DFT results

r²SCAN molecular dynamics run on MoS2 (molybdenum disulphide), S primary knock-on atom (PKA), 2H polytype, bonded to 3 Mo, 150-atom cell at 0 K, r2SCAN+rVV10 lattice, recoil about 3° off [0001] and 47° from a bonded neighbour, impact parameter 0.2 Å to the S atom 3.1 Å ahead, single trajectory at 32.6 eV recoil energy finished: potential energy relative to the perfect crystal at 444.5 fs = 17.11 eV, potential energy relative to the perfect crystal at 663.16 fs = 14.85 eV
HSE06 on r²SCAN geometries run on BN (boron nitride) (No. 216), N primary knock-on atom (PKA), one 29.7 eV recoil event along [0.17 -1 0.01] in a 184-atom cell at 0 K, 4-fold coordinated by B, launched 48° from the vector to a bonded neighbour, initial line of flight passing 0.6 Å from the N atom 3.6 Å ahead (remark: not checked against measurements) finished: excess potential energy ΔE_pot over the pristine lattice at the trajectory's highest-energy snapshot = 26.18 eV
r²SCAN molecular dynamics run on MgO (magnesium oxide) (No. 225), Mg primary knock-on atom (PKA), one 74 eV recoil event along [-1 -0.88 -0.23] in a 184-atom cell at 0 K, 6-fold coordinated by O, launched 42° from the vector to a bonded neighbour, initial line of flight passing 0.6 Å from the Mg atom 2.9 Å ahead finished: potential energy relative to the perfect crystal at 3.25 fs = 4.45 eV, potential energy relative to the perfect crystal at 4.67 fs = 9.05 eV, potential energy relative to the perfect crystal at 7.12 fs = 17.06 eV, potential energy relative to the perfect crystal at 10.34 fs = 30.63 eV, potential energy relative to the perfect crystal at 15.16 fs = 25.46 eV, potential energy relative to the perfect crystal at 22.96 fs = 30.42 eV